When interstitial Cr (Cr$_{\mathrm{i}}$) diffusion in TiSi$_{2}$ (space group #70) (a is the shortest and c the longest lattice vector) is calculated with PBEsol on r2SCAN geometries (remark: not checked against measurements; a lower path may be missing), the E$_{m}$ along [1$\bar{1}$0] is 0.61 eV, the activation energy for migration in three dimensions is 0.70 eV and the transition-state solution energy of Cr, highest saddle, vs. elemental bulk Cr is 3.43 eV.
When an In atom (with a share of the trapped electrons; neighbours O at 2.10, 2.15 and 2.24 Å; nearest metal In at 2.95 Å; 3.26 Å from the defect) at interstitial H (charge -1; as a hydroxyl; nearest metals Ga at 2.3 Å, In at 2.7 Å, In at 2.8 Å, In at 2.9 Å and In at 3.1 Å) in indium gallium oxide (amorphous, 3 In per 1 Ga) is calculated with LAK ΔSCF on r2SCAN geometries (remark: not checked against measurements; a learned potential made the glass; metals trap two of the electrons, and in HSE06 such forms are almost never as stable as charge +1; includes a lasting rearrangement of the glass; without the cell's charged background, about 0.2 eV higher per unit of positive charge), the ΔBE(In 3d) relative to the In mean in the defect-free film is -0.14 eV.
We ran PBEsol ΔSCF on r2SCAN+rVV10 geometries on an O atom (in HO4Ru; bonded to Ru, and to 2 Si of the surface) of reacted RuO4 (split into HO3Ru (with H from the slab, on Si) and O (on Si)) on hydrogen-terminated silicon (110) with one hydrogen atom on each outermost silicon atom (areal coverage of 0.80 per square nanometer) (remark: its lab check passed, but had no case like this; other products may be lower) and found that its O 1s binding energy (referenced to the vacuum level of the adsorbate-free surface, calibrated to one measured line) is 535.94 eV.
We ran PBEsol on rescaled r2SCAN geometries on Cl trapped at a vacancy of Si in Ni3Si (space group Pm-3m) (Cl next to 12 Ni, including the vacancy's formation, Cl taken from Cl2 gas, removed Si referred to the pure element) (remark: not checked against measurements) and found that its E$_{sol}$ (no ZPE) is 4.56 eV and its dissolution energy with r2SCAN zero-point correction is 4.56 eV.
When the etch step (*N)(*O)2Si(NH2) + HCl(g) → (*N)(*O)SiCl(NH2) + *OH (HCl breaking the Si-O back bond) on amorphous Si$_{2}$N$_{2}$O terminated with 1.7 NH$_{2}$, 3.4 OH and 3.4 NH groups per nm² (at the Si atom initially bonded to two O (1.63, 1.64 Å) and two N (1.71, 1.72 Å), 1.63 Å bond cleaved, 1.18 nm² surface cell) is calculated with r2SCAN+rVV10 (remark: its edge-sharing tetrahedra may be unusually reactive; one patch of a glass that a learned potential made; one site of one small amorphous model; the surface is metastable, as it has a lower form), the r(Si–Cl) (newly formed bond, product) is 2.06 angstrom and the r(O–H) (newly formed bond, product) is 0.97 angstrom.
We ran rev-vdW-DF2//r2SCAN+rVV10 on W(NtBu)2(NMe2)2 adsorbed on Ge(100)-(2×1), with one H on each dimer atom (adsorbed without dissociation, 0.39/nm²) (remark: not checked against measurements) and found that its ΔE$_{ads}$ (negative means binding) is -0.61 eV.
We ran r2SCAN+rVV10//rev-vdW-DF2 on the reaction Pt(cyclo[CH2CH2CHCHCH2CHCHCH])* → Pt* + cyclo[CH2CH2CHCHCH2CHCHCH]* on Pt(111) (remark: this method puts whole depositions too far uphill) and found that its reaction energy for separately adsorbed reactants and products is 0.38 eV.
When a missing Zn atom complexed with Al incorporated on the Ga sublattice in ZnGaInO$_{4}$ (space group #10) (cation-ordered structure, total magnetic moment 1 μB for q = -1 and 0 μB for q = -2) is calculated with HISS (remark: one charge is never the lowest (negative U)), the configuration-coordinate difference ΔQ between the q = -1 and q = -2 equilibrium geometries is 4.09 amu^½ Å and the largest single-atom relaxation between charge states -1 and -2 is 0.28 angstrom.
When interstitial H near the interface of ZrO$_{2}$/SiO$_{2}$ on Si(001) (located 1.4 Å into the amorphous ZrO$_{2}$ film from interface 3, the second SiO$_{2}$/ZrO$_{2}$ interface, attached to 1 O at charge +1 and to 2 Zr at charge -1) is calculated with HSE06 (remark: one site in one model; not converged with the cell's size; this method missed its lab check; includes rebonding), the configuration-coordinate difference ΔQ between the +1 and -1 charge states is 16.3 amu^½ Å.
We ran r2SCAN+rVV10 on a freestanding polar orthorhombic (Pmn2_1) HfO$_{2}$ (011) slab with 5 cation layers (indexed on a 3.4 × 5.1 × 3.8 Å cell, with 2 × (O replaced by 2 F) on each face per 43 Å² cell, faces named by its polarization as cut) (remark: not checked against measurements; the film left that phase as it relaxed, and what it became depends on the search) and found that its mean bond length of F bound to 1 cation (at the polarization's negative face) is 1.92 Å, its mean Bader charge of F bound to 1 cation (at the polarization's negative face) is -0.69 e, its mean bond distance from F to its 2 nearest-neighbor cations at the surface the polarization points away from is 2.16 angstrom, its mean Bader charge on F atoms coordinated to 2 cations on the negatively poled surface is -0.74 e, its mean bond distance from F to its 3 nearest-neighbor cations at the surface the polarization points away from is 2.20 angstrom and its mean Bader charge on F atoms coordinated to 3 cations on the negatively poled surface is -0.77 e.
When Se incorporated on the O sublattice in YAG (Al$_{5}$Y$_{3}$O$_{12}$) is calculated with HSE06, the r$_{min}$(Se–O), charge state q = +6 is 1.71 angstrom, the displacement of Se from the lattice site in charge state +6 is 1.21 angstrom, the r$_{min}$(Se–O), charge state q = +4 is 1.76 angstrom, the displacement of Se from the lattice site in charge state +4 is 1.12 angstrom, the r$_{min}$(Se–O), charge state q = +2 is 1.84 angstrom and the displacement of Se from the lattice site in charge state +2 is 0.69 angstrom.
When an In atom (bonded to 6 O; 3.85 Å from the defect) at an O vacancy (charge +2; the missing O was bonded to 4 In; nearest metals In at 2.3 Å, In at 2.5 Å, In at 2.5 Å, In at 3.1 Å and In at 3.6 Å) in amorphous mixed oxide of indium, gallium and zinc in the atomic proportions 10:1:1 is calculated with HSE06 on r2SCAN geometries (remark: such values missed their lab check, which had only other elements; a learned potential made the glass), the C_Q(¹¹⁵In) is 99 MHz.
When the decomposition of surface-bound SiHSi to surface-bound SiH and silicon adatom on Rh(100) is calculated with harmonic transition-state theory on rev-vdW-DF2 (remark: this method missed its lab check on barriers), the log10(k$_{rev}$/s⁻¹) at 300 °C, per site at unit coverages is 2.5.
When Na on a lattice site in cubic diamond (C) (net magnetization 1 μB (q = -2), 0 μB (q = -3)) is calculated with HISS (remark: an unsure charge correction; such values missed their lab check), the E$_{rel}$ (q = -2, from the q = -3 geometry) is 0.16 eV, the Huang-Rhys parameter for charge state -2, from the relaxed geometry of charge state -3 is 3.6, the ħΩ (charge -2, -2/-3 configuration coordinate) is 44 meV, the E$_{rel}$ (q = -3, from the q = -2 geometry) is 0.15 eV, the Huang-Rhys parameter for charge state -3, from the relaxed geometry of charge state -2 is 3.6 and the ħΩ (charge -3, -2/-3 configuration coordinate) is 41 meV.
We ran a mean-field microkinetic model on rev-vdW-DF2 (worse than guessing on published processes) on two-step (AB) thermal ALD of Mo on single-crystal Mo(111), A = MoOCl$_{4}$, B = Si$_{2}$H$_{6}$ (doses: 10 Pa for 2 s then 100 Pa for 10 s, with 5 s purges) (remark: this model missed its lab check; some by-products' volatility is assumed; no growth of Mo, with solid SiO2 favoured; that may be false, as this functional puts deposition too far uphill) and found that its net growth per cycle (GPC) of Mo at 100 °C is 0.00 atoms/nm².
When interstitial Cl in amorphous In-Ga-Zn-O with an In:Ga:Zn atomic ratio of 1:1:4 (at a site where it rests at charge -1 as a chloride ion, with Cl bonded to Zn at 2.45 Å, Zn at 2.49 Å, Zn at 2.65 Å, Zn at 2.76 Å, Fermi level at the conduction band minimum, against ½Cl2) is calculated with HSE06 (remark: a learned potential made the glass; not checked against measurements; one site in one model; includes a lasting rearrangement of the glass), the defect formation energy, q = -1 is -0.88 eV.